Computed values

At the Boltzmann transport with scattering in proportion to the density of states (r2SCAN's bands fitted to HSE06's, with spin-orbit coupling) level, lanthanum monoantimonide [#187] shows a thermopower of the undoped material at 600 K with DOS-proportional scattering of 75 μV/K, a S (n-type, 10²⁰ cm⁻³, 600 K, τ ∝ 1/DOS) of 7 μV/K and a Seebeck coefficient at 600 K and a hole concentration of 10²⁰ cm⁻³ (scattering rate proportional to the DOS) of 45 μV/K.